According to r²SCAN, tungsten sulfoselenide (WSeS) (P-3m1) has a Fröhlich coupling constant αh of 0.014 and a Fröhlich α for electrons of 0.012.
According to r²SCAN+rVV10, ordered In0.75Ga0.25Sb (P-43m) has a mean coefficient of linear thermal expansion at 1000 K of 6.2 ppm/K and a mean coefficient of linear thermal expansion at 1300 K of 6.2 ppm/K.
According to r²SCAN, Al4CdAs4Se (R3m) (at a temperature of 600 K) has a frequency at 50% cumulative lattice thermal conductivity for 100 nm grains of 92 cm-1 and a frequency at 90% cumulative lattice thermal conductivity for 100 nm grains of 140 cm-1.
According to r²SCAN, Co3Fe2Ge (P-3m1) has a shortest Fe–Co distance of 2.45 Å and a shortest Co–Ge distance of 2.48 Å.
At the HSE06 + SOC level, Ga2GeS (I-42d) shows a Seebeck coefficient at zero doping and 900 K with 1/τ(E) ∝ DOS(E) of -804 μV/K.
According to r²SCAN + SOC, conduction electrons in Au3RbSe2 (P-3m1) has a Seebeck coefficient at room temperature and a carrier concentration of 1e+18 cm⁻³ of -436 μV/K, a Seebeck coefficient at room temperature and a carrier concentration of 1e+19 cm⁻³ of -242 μV/K, a Seebeck coefficient at room temperature and a carrier concentration of 1e+20 cm⁻³ of -87 μV/K and a Seebeck coefficient at room temperature and a carrier concentration of 1e+21 cm⁻³ of -41 μV/K.
At the HSE06 + SOC level, hole transport in AgGeBO4 (I-4) shows a Seebeck coefficient at 600 K and a carrier concentration of 1e+18 cm⁻³ of 828 μV/K, a Seebeck coefficient at 600 K and a carrier concentration of 1e+19 cm⁻³ of 629 μV/K, a Seebeck coefficient at 600 K and a carrier concentration of 1e+20 cm⁻³ of 431 μV/K and a Seebeck coefficient at 600 K and a carrier concentration of 1e+21 cm⁻³ of 233 μV/K.
At the r²SCAN+rVV10 level, Ba4P2O (Cmce) (remark: has imaginary modes; without LO-TO splitting) shows an ω_max(Γ) of 397 cm-1.
According to r²SCAN, Tl2Au4S3 (Pmmn) (at 300 K) has a frequency at 50% cumulative lattice thermal conductivity for 100 nm grains of 27 cm-1 and a frequency at 90% cumulative lattice thermal conductivity for 100 nm grains of 153 cm-1.
According to r²SCAN, elpasolite ErNaRb2F6 (remark: 4f levels left out) has a hull distance of 0.0 meV/atom and a theoretical density of 4.66 g cm⁻³.
At the r²SCAN level, TaGaSrO5 (C2/c) shows a cell volume per atom of 14 Å3/atom.
At the r²SCAN level, Tm2Cu(SO4)2(TeO3)2 (P-1) (at 600 K) shows a lattice component of thermal conductivity (κl) of 1.3 W/(m·K), a κ_lat without phonon-isotope scattering of 1.3 W/(m·K), a lattice thermal conductivity at a grain size of 100 nm of 1.2 W/(m·K), a lattice thermal diffusivity of 0.44 mm²/s, a volumetric heat capacity at constant volume of 2.83 MJ/(m³ K) and an anharmonic linewidth/frequency (heat-capacity-weighted, %) of 6.0.